According to RPBE//r²SCAN+rVV10, the reaction RuCp2 → C10H9Ru* + H* (by C-H scission, on the surface's metal atoms; RuCp2 = bis(cyclopentadienyl)ruthenium) on W(110) with a (2×1) overlayer of 0.5 ML O in threefold hollow sites (in-plane cell area 1.13 nm²) (remark: r2SCAN+rVV10 missed its lab check on barriers) has an energy barrier with respect to the adsorbed state of 1.20 eV and an energy of the transition state with respect to the separated reactants of 1.54 eV.